Q: What does r²SCAN give for YHfP2 (R-3m, No. 166)?
A: The n(Y 4d) per atom summed over filled states is 2.1, the n(Hf 5d) per atom summed over filled states is 2.9, the n(P 3p) per atom summed over filled states is 3.9 and the DOS-weighted average of E − E_F over occupied P 3p states is -3.74 eV.

Task: estimate the r²SCAN result for I2O5 (P21/c, No. 14).
Answer: n(I 5p) per atom summed over filled states 2.2, iodine 5p band centre (filled states only, valence band top at zero) -4.96 eV, n(O 2p) per atom summed over filled states 4.9 and oxygen 2p band centre (filled states only, valence band top at zero) -2.17 eV